Simulation summary

Q: What does r2SCAN give for tetragonal Br2CsNa [P4/nmm] (in the CsAgBr2 lattice)?
A: The calculated VBM–CBM gap is 4.92 eV.

Q: What does MACE-MPA-0 (machine-learned potential) give for ScNb2O6 [P-1]?
A: The lowest q = 0 optical phonon frequency ν_opt (minus sign if imaginary) is -142.4 1/cm.